Calculations on a slab model of the orthorhombic Pca21 HfO2 (101) surface (free-standing, 6 cation layers) (polar axis c, with 1 × (F⁻ added on the positive face and O replaced by F on the negative face) per 36 Å² cell) with HSE06 on r2SCAN+rVV10 geometries (remark: not checked against measurements; the k-mesh can miss a band edge) yield an ionisation energy (polarization's positive face) of 7.90 eV, an ionisation energy (polarization's negative face) of 8.28 eV, an electron affinity (polarization's positive face) of 2.52 eV, an electron affinity (polarization's negative face) of 2.91 eV and a computed band gap (counting any surface states) of 5.4 eV.